Q: What does PBE0 give for tetragonal ordered PbHf0.5Ti0.5O3 [No. 123]?
A: The calculated direct band gap is 4.359 eV.

Task: estimate the Stillinger-Weber (force field) result for trigonal ordered Cd0.25Zn0.75S0.75Te0.25 [No. 156].
Answer: mean atomic volume 23.3 Å3/atom

Q: What does DFT (PBEsol) give for orthorhombic N5 Nb1 Ti2 Zr2 [No. 71] (+3% biaxial strain parallel to (100))?
A: The mean atomic volume is 11.0 Å3/atom.

Task: estimate the DFT (PBEsol) result for Cs2PbS3 [Cmcm].
Answer: mean atomic volume 34.5 Å3/atom

Q: What does DFT (PBE) give for trigonal B5 Ga1 P6 [No. 157]?
A: The harmonic average of the effective mass of holes over crystal directions is 0.338 m0, the isotropic shear modulus μ (Hill approximation) is 127.1 GPa, the VRH Young's modulus is 293.6 GPa, the C11 is 326.1 GPa and the C12 is 63.06 GPa.

Task: estimate the DFT (PBE) result for Ba2SrZr2SnO9 [P3m1] (at 12 GPa).
Answer: dilatation ΔV/V -6.744 %

Task: estimate the DFT (PBE) result for In2GaAlO6 [P-6m2] (-1% biaxial strain in the (0001) plane).
Answer: lowest ω_opt(Γ) (< 0 if imaginary) 85.13 1/cm

Q: What does DFT (PBE) give for tetragonal ordered In0.5Ga0.5Te [No. 140] (+0.8% uniaxial deformation along [001])?
A: The mean atomic volume is 31.0 Å3/atom.

Task: estimate the DFT (PBE) result for KBiTi2O6 [Fm-3m] (on the lattice of KBiHf2O6) (remark: doubtful).
Answer: harmonic average of the effective mass of holes over crystal directions 1.641 m0

Task: estimate the DFT (PBEsol) result for hexagonal Cu4 Si2 Zr3 [No. 189] (in the Zr3Cu4Ge2 lattice).
Answer: mean density of states in a window of roughly ±0.2 eV centred on EF 0.392 states/eV per atom

Task: estimate the DFT (PBE) result for a nanosheet of Mo1 Se1 Te1 (-1.5% in-plane biaxial strain).
Answer: calculated band-gap energy 0.00 eV

Q: What does r2SCAN+rVV10 give for monoclinic B2 N1 P1 [No. 12]?
A: The harmonic average of the effective mass of holes over crystal directions is 0.611 m0.

Q: What does DFT (r2SCAN) give for stannite-type Cu2ZnGeTe4 (+2% biaxial strain parallel to (100))?
A: The calculated band-gap energy is 0.00 eV.

Task: estimate the DFT (PBE) result for monoclinic Cu7 In1 O4 [No. 12].
Answer: lowest ω_opt(Γ) (< 0 if imaginary) 35.35 1/cm

Task: estimate the DFT (PBE) result for tetragonal ordered PbHf0.5Zr0.5O3 [No. 87] (in the Pb2HfTiO6 lattice).
Answer: average nearest-neighbor distance 2.153 Å and average distance from the Zr site to its 6 nearest neighbors 2.066 Å

Q: What does GLLB-SC give for Zn3SSe2 [P3m1] (+1% uniaxial strain along [1-100], other dimensions held)?
A: The calculated band-gap energy is 2.47 eV.

Task: estimate the rigid-ion Morse (force field) result for orthorhombic Ba2 O6 Sn1 Ti1 [No. 25] ((010)-plane biaxial strain: +1%, cell clamped out of plane) (remark: doubtful).
Answer: energy relative to the unstrained structure 2.883 meV per atom and ⟨σ∥⟩ (tension positive) 3.339 GPa

Q: What does WC give for cubic F3 Hg1 Mg1 [No. 221]?
A: The formation energy is -2.53 eV/atom.

Q: What does DFT (PBEsol) give for HfWTi2O8 [Pmmm] (+2.4% biaxial strain in the (001) plane) (remark: doubtful)?
A: The magnetization M is 0.09 μB per atom.

Task: estimate the DFT (PBE) result for monoclinic Mg1 Sr1 Te4 [No. 14].
Answer: formation energy -0.80 eV/atom

Task: estimate the DFT (PBEsol) result for rhombohedral Co6 Hg1 Sn1 [No. 166].
Answer: D_calc 11.03 g cm⁻³, average nearest-neighbor distance 2.510 Å, a-axis length 4.152 Å, length of lattice vector c 20.37 Å and mean first-shell distance at the Co site 2.617 Å

Task: estimate the DFT (PBE) result for trigonal ordered HgS0.5Se0.5 [No. 156] (+1.2% biaxial strain parallel to (0001)).
Answer: mean atomic volume 29.1 Å3/atom

Task: estimate the DFT (LDA) result for TaMoS3Se [P3m1].
Answer: mean density of states in a window of roughly ±0.2 eV centred on EF 0.432 states/eV per atom

Task: estimate the DFT (PBE) result for orthorhombic ordered Al0.5In0.5P0.25As0.5Sb0.25 [No. 25].
Answer: a-axis length 4.247 Å, lattice parameter b 8.496 Å, length of lattice vector c 6.010 Å, D_calc 4.489 g cm⁻³ and average nearest-neighbor distance 2.534 Å